DFT results

crystal, space group, case, functional, remark, result
Hg5Se2Te3, Imm2, -, GGA-PBE, -, lowest ω_opt(Γ) (< 0 if imaginary) 16.79 cm^-1
TaW2Mo, Cmm2, -, PET-OMAD-S (machine-learned potential), -, lowest ω_opt(Γ) (< 0 if imaginary) 88.16 cm^-1
BN (boron nitride), P-6m2, "sheet, 3 layers", rev-vdW-DF2, -, lowest ω_opt(Γ) (< 0 if imaginary) 20.58 cm^-1
Ca3SSe2, P-6m2, -, GGA-PBE, -, lowest ω_opt(Γ) (< 0 if imaginary) 71.10 cm^-1; average ε∞ 5.411
MgCd4Se5, R3m, -, GGA-PBE, -, lowest ω_opt(Γ) (< 0 if imaginary) 24.06 cm^-1
Cd5SSe4, R3m, -, SevenNet-l3i5 (machine-learned potential), -, lowest ω_opt(Γ) (< 0 if imaginary) 24.54 cm^-1
Na2ZnSnO4, C2/m, -, GGA-PBEsol, -, lowest ω_opt(Γ) (< 0 if imaginary) 135.5 cm^-1
RuCuAl4, I422, -, GGA-PBE, -, lowest ω_opt(Γ) (< 0 if imaginary) 140.4 cm^-1
SrGeMoO6, P312, -, PET-OMat-S (machine-learned potential), -, lowest ω_opt(Γ) (< 0 if imaginary) 67.69 cm^-1
FePd (iron palladium), R-3m, -, GGA-PBEsol, -, lowest ω_opt(Γ) (< 0 if imaginary) 120.7 cm^-1
RuAsP, Pmn2_1, -, GGA-PBEsol, -, lowest ω_opt(Γ) (< 0 if imaginary) 136.1 cm^-1
Bi3SbS3Te3, Cm, -, GGA-PBEsol, -, lowest ω_opt(Γ) (< 0 if imaginary) 35.52 cm^-1
Ta4NbC5, C2/m, -, PET-OMAD-S (machine-learned potential), -, lowest ω_opt(Γ) (< 0 if imaginary) 86.99 cm^-1
HfTa2Si6, C222, -, PET-MAD-S 1.6 (machine-learned potential), -, lowest ω_opt(Γ) (< 0 if imaginary) 111.5 cm^-1
Fe2PtPd, Pmmm, -, SevenNet-0 (machine-learned potential), -, lowest ω_opt(Γ) (< 0 if imaginary) 64.18 cm^-1
TaSiC2, P6_3mc, -, GGA-PBE, -, lowest ω_opt(Γ) (< 0 if imaginary) 56.37 cm^-1
HfMoN2, P-6m2, -, PET-OMAD-S (machine-learned potential), -, lowest ω_opt(Γ) (< 0 if imaginary) 144.0 cm^-1
NiPb3P4, I-42m, -, GGA-PBE, -, lowest ω_opt(Γ) (< 0 if imaginary) 52.10 cm^-1
HfPt2S6, P-31m, -, SevenNet-0+D3(BJ) (machine-learned potential), doubtful: it relaxed to a cell whose proportions differ from the given one's by over 8%, lowest ω_opt(Γ) (< 0 if imaginary) 37.12 cm^-1
In3Ga2AsSb4, R3m, -, GGA-PBE, -, lowest ω_opt(Γ) (< 0 if imaginary) 25.52 cm^-1
Nb2WMo2, I4/mmm, -, GGA-PBE, -, lowest ω_opt(Γ) (< 0 if imaginary) 100.0 cm^-1
In3P2As, I-4m2, -, GGA-PBE, -, lowest ω_opt(Γ) (< 0 if imaginary) 54.40 cm^-1
W4Cr, R-3m, -, PET-OMat-S (machine-learned potential), -, lowest ω_opt(Γ) (< 0 if imaginary) 157.3 cm^-1
CeNiAs, P6_3/mmc, -, SevenNet-0 (machine-learned potential), -, lowest ω_opt(Γ) (< 0 if imaginary) 16.02 cm^-1
Bi2Sb2SeTe5, Pm, -, DFT-LDA, -, lowest ω_opt(Γ) (< 0 if imaginary) 39.42 cm^-1
CoCu2, C2/m, -, MEAM (force field), -, lowest ω_opt(Γ) (< 0 if imaginary) 104.8 cm^-1
TiVO4, P-42_1m, -, MACE-MPA-0 (machine-learned potential), -, lowest ω_opt(Γ) (< 0 if imaginary) 17.15 cm^-1
Cd5S3Te2, I-4m2, -, Stillinger-Weber (force field), -, lowest ω_opt(Γ) (< 0 if imaginary) 51.11 cm^-1
Fe2SeTe, Pmmn, -, MACE-MPA-0 (machine-learned potential), -, lowest ω_opt(Γ) (< 0 if imaginary) -49.68 cm^-1
HfTa2C3, P-3m1, -, PET-MAD-S 1.6 (machine-learned potential), -, lowest ω_opt(Γ) (< 0 if imaginary) 97.77 cm^-1
InAlO3, Cc, -, MACE-MPA-0 (machine-learned potential), -, lowest ω_opt(Γ) (< 0 if imaginary) 97.29 cm^-1
SnGeSiN4, P2_1/m, -, SevenNet-l3i5 (machine-learned potential), -, lowest ω_opt(Γ) (< 0 if imaginary) 76.68 cm^-1